DFT results

formula, space group, theory, result
InCuPt14, Amm2, r2SCAN meta-GGA, resistivity times mean free path along worst axis 19.1 ×10⁻¹⁶ Ω m²
PdCeCl6, P-1, r2SCAN+rVV10, mean Bader charge (Ce) 2.19 e; mean Bader charge (Pd) 0.79 e; mean Bader charge (Cl) -0.50 e
AlCo8Nb3, R3m, r2SCAN meta-GGA, magnetic moment 1.1 μB per atom
Rb3Ce(PO4)2, P-3m1, HSE06 hybrid DFT, calculated band gap 4.6 eV